La$_3$Pt$_2$ (#148) / HSE06 / density of states within about 0.4 eV of the Fermi level: 0.782 states/eV per atom
Mg$_2$Rh$_5$CoB$_2$ (#127) / PBEsol / density of states within about 0.4 eV of the Fermi level: 0.567 states/eV per atom / spin polarisation near the Fermi level: -34.56 % / largest spin moment on one atom: 2.034 μB
Nb$_2$VWC$_3$ (#160), neutral tungsten-on-vanadium antisite, 28-atom supercell / HSEsol / density of states within about 0.4 eV of the Fermi level: 0.281 states/eV per atom
Mn (#225), iron at a substitutional site, on 1 of 27 sublattice sites / HSE03 / density of states within about 0.4 eV of the Fermi level: 0.816 states/eV per atom
RhCo2Ni3Al6 (P4mm), Ge substituting for Al (site 4 of 6), 1 in 24 / r2SCAN / density of states within about 0.4 eV of the Fermi level: 0.393 states/eV per atom / spin polarisation near the Fermi level: 8.14 % / largest spin moment on one atom: 0.701 μB
ZrTiIr (#12), hafnium atom occupying a zirconium lattice site, on 1 of 12 sublattice sites / HSE12 / density of states within about 0.4 eV of the Fermi level: 0.493 states/eV per atom
Ta3Ti2V2C7 (R-3m), Ge substituting for C (next to 3 Ta and 3 Ti), 14.3% Ge / HSE06 / density of states within about 0.4 eV of the Fermi level: 0.326 states/eV per atom
ZrWMo2S8 (P3m1), neutral S vacancy (site 4 of 8), 36-atom cell / r2SCAN+SOC / density of states within about 0.4 eV of the Fermi level: 0.214 states/eV per atom
Ti4ZnAl11 (P4mm), Ga substituting for Al (site 6 of 7), 2.27% Ga / r2SCAN / density of states within about 0.4 eV of the Fermi level: 0.332 states/eV per atom
CoPdNi$_2$ (#187), copper atom occupying a palladium lattice site, on 1 of 9 sublattice sites / PBEsol / density of states within about 0.4 eV of the Fermi level: 1.209 states/eV per atom / spin polarisation near the Fermi level: -65.19 % / largest spin moment on one atom: 1.820 μB
α-Ti$_2$O$_3$, gold atom occupying a titanium lattice site, dopant: Au, 25% / LDA / density of states within about 0.4 eV of the Fermi level: 0.676 states/eV per atom
La$_8$As$_3$PSe$_4$ (#166) / HISS / density of states within about 0.4 eV of the Fermi level: 0.327 states/eV per atom
hcp Ag / r2SCAN / density of states within about 0.4 eV of the Fermi level: 0.268 states/eV per atom
Pt$_5$SSe$_8$Te (#156) / MS-PBEl / density of states within about 0.4 eV of the Fermi level: 0.252 states/eV per atom
BaTi$_4$S$_8$ (#166) / BLYP / density of states within about 0.4 eV of the Fermi level: 0.567 states/eV per atom
HfZr$_2$VTe$_8$ (#10) / rVV10 / density of states within about 0.4 eV of the Fermi level: 0.478 states/eV per atom / spin polarisation near the Fermi level: 43.59 % / largest spin moment on one atom: 1.692 μB
CeNi$_2$Al$_3$ (#191), strontium atom occupying a cerium lattice site, on 1 of 6 sublattice sites / MS1 (remark: doubtful: the result may have an error that comes from the set-up or the analysis) / density of states within about 0.4 eV of the Fermi level: 1.103 states/eV per atom
A15 Nb3Pt (Pm-3n) / r2SCAN-L / density of states within about 0.4 eV of the Fermi level: 1.135 states/eV per atom
Ca$_2$AgCu$_4$Ga$_3$ (#21) / PBEsol / density of states within about 0.4 eV of the Fermi level: 0.428 states/eV per atom
Rh$_3$S$_8$ (#148), bromine atom occupying a sulfur lattice site (4-fold site), on 1 of 24 sublattice sites / HSE06 / density of states within about 0.4 eV of the Fermi level: 0.197 states/eV per atom
ZrTaSn2Se8 (P2/m) / r2SCAN+D3(BJ)+SOC / density of states within about 0.4 eV of the Fermi level: 0.225 states/eV per atom
Ba$_3$AlSb$_2$O$_9$ (#164), sulfur atom occupying an oxygen lattice site (next to 2 Sb), on 1 of 18 sublattice sites / HSE06 / density of states within about 0.4 eV of the Fermi level: 0.056 states/eV per atom
Zr3V3C (Fd-3m), Bi substituting for V (site 2 of 2), 1 in 12 / r2SCAN+D3(BJ) / density of states within about 0.4 eV of the Fermi level: 1.124 states/eV per atom
Ca$_5$As$_3$ (#193), tantalum atom occupying a calcium lattice site (14-fold site), on 1 of 20 sublattice sites / PBEsol / density of states within about 0.4 eV of the Fermi level: 0.431 states/eV per atom